Calculated properties

At the PET-OMat-S (machine-learned potential) level, the B_{Si} defect (site 3 of 4) in HfSi2C3 (P3m1, No. 156) (1 in every 16 substituted) shows a substitutional energy of 2.75 eV.
According to r2SCAN, Al5AgSe8 (P-42m, No. 111) has a K0 of 39 GPa.
According to r2SCAN, the (001) surface of Ca4Mg (I4/m) (10.0 Å film) has a mean NN distance of 3.451 angstrom, a separation of the film's two opposite outermost atomic planes of 8.083 angstrom and a shortest interatomic distance of 3.433 angstrom.
At the r2SCAN level, the Se_{N} defect (site 2 of 5) in ordered Hf0.6Zr0.2Ti0.2N (R3m, No. 160) (1 in every 20 substituted) (remark: doubtful) shows a substitutional energy of 5.18 eV.